Compound & Space group & Functional & Formation energy from the elements [eV atom⁻¹] \\
\hline
KMnO2 & I-42d & r2SCAN & -1.88 \\